First-principles data

At the DFT-PBE level, the (110) facet of TaTiC2 [No. 123] (8.8 Å film) shows a work function φ of 3.80 eV.

At the DFT (LDA) level, a sheet of alpha-TiCl3 [R-3] (1 layer) (remark: doubtful: it includes the strain energy of another functional's geometry) shows an E_f of -1.81 eV per atom.

At the DFT-PBE level, Cl substituting for O in IrO2 [No. 136] (1 in 16) (remark: doubtful: it includes the strain energy of another functional's geometry) shows a ΔE_sub of 3.01 eV.

At the optB86b-vdW level, WTaSi4 [No. 65] (remark: doubtful: it includes the strain energy of another functional's geometry) shows an E_f of -0.35 eV per atom.